Within PBEsol, a Ga-for-Be substitution (GaBe) in BeCdSe2 (I-42d, #122) (1 out of 8) is found to have a substitution energy E_sub of 1.64 eV.
A neutral Cu-on-S antisite (CuS) (next to 2 Cu, 1 Ga and 1 Mn) in CuGaMnS3 (P1, #1) (36 atoms/cell) was studied in DD-RSH-CAM (remark: doubtful), where its theoretical largest eigenvalue gap in the neighborhood of the Fermi level equals 1.442 eV.
Within r2SCAN, a neutral Cd-on-Mg antisite (CdMg) in CdMg2O5Zn2 (R-3m, #166) (40 atoms/cell) is found to have a mean outward relaxation of the nearest neighbours around the defect of 0.118 angstrom and a largest displacement magnitude among host-lattice atoms of 0.122 angstrom.
Pb6S5Se (P-3m1) was studied in r2SCAN, where its theoretical largest eigenvalue gap in the neighborhood of the Fermi level equals 0.674 eV and its theoretical HOMO-LUMO energy gap ΔEHL equals 0.674 eV.